When an O atom (bonded to 1 In and 2 Ga at 1.87 to 2.11 Å) in low-density amorphous structure of InGaZnO4 at 5.53 grams per cubic centimetre (no defects, quench #7) is calculated with HSE06 on r²SCAN geometries (remark: such values missed their lab check; a learned potential made the glass), the NQCC C_Q for ¹⁷O is 6.22 MHz.